According to PBEsol on HSE06 geometries, the La(Al)–Zr(Al) complex in α-alumina [R-3c] (charge +2, spin 1/2, about C1 symmetry, nucleus: Al with 6 O at 1.77 to 2.24 Å, 2.24 Å from the atom with the most spin) (remark: the isotropic part lacks core polarization) has a ²⁷Al isotropic hyperfine coupling constant of -11.8 MHz and a ²⁷Al dipolar hyperfine coupling b (A_∥ = a_iso + 2b) of -0.01 MHz.